First-principles data

compound & case & functional & remark & result \\
\hline
wurtzite aluminium nitride & substitutional Pb impurity at the Al site, charge state +1 & r2SCAN + T-matrix & not checked against measurements; the defect's scattering is probably a little low; a weak resonance can come from the cell's size & resonance frequency for phonon scattering 2.9 THz \\
water molecule taken up intact or as two OH groups by an amorphous oxide of indium, gallium and zinc in the atomic ratio 1:4:1 & at a site beside a void where it rests at charge 0 as two hydroxyls, with O bonded to Ga at 1.84 Å, Zn at 2.09 Å, and O bonded to In at 2.21 Å, In at 2.26 Å, In at 2.44 Å, Fermi level at the conduction band minimum, against water vapour & r²SCAN & a learned potential made the glass; not checked against measurements, and a related check on crystals missed; without dispersion; one site in one model & ΔE$_f$ (charge 0) -1.25 eV \\